Simulation summary

According to DFT-PBE, Rh4CoPb2P [Pbam] has a maximum site-projected spin moment of 1.130 μB.
According to DFT-PBE, A-type dipraseodymium trioxide (biaxially strained by +2% in the (101̄0) plane, cell otherwise fixed) has a calculated band gap of 0.00 eV. When unstrained Pr2O3 (hexagonal, P-3m1) is measured, the band gap is 3.8 eV.
At the optB86b-vdW level, Ge₃Si₇ [Imm2] shows an electron effective mass of 0.25 mₑ.
At the PBE+U level, Sr4CaMn5O15 [P2/m] shows a maximum site-projected spin moment of 3.200 μB.
According to DFT-PBEsol, RuCu2Al [Fm-3m] (on the lattice of ZrCu2Al) has a lowest Γ-point phonon frequency excluding acoustic modes (imaginary reported as negative) of 114.5 1/cm.
According to DFT-PBEsol, La2TiGaO6 [P4/mmm] has an electronic density of states near the Fermi level (within about 0.2 eV) of 0.341 states/eV per atom, a spin polarization ratio near the Fermi energy of 39.10 % and a maximum site-projected spin moment of 0.282 μB.
According to DFT-PBE, In2PAs [P-4m2] (at 0.5 GPa) has a mean atomic volume of 28.0 A^3/atom.
According to DFT-r2SCAN, Hf₃Zr₂N₅ [R3̄m] (at 12 GPa) has a unit cell dimension a of 3.167 Å, a unit-cell parameter c of 38.94 Å, a crystal density of 11.61 g/cm³, an average nearest-neighbor distance of 2.220 Å, a shortest N–neighbor distance in the first coordination shell of 2.194 Å and a first-shell N bond distance (max.) of 2.287 Å.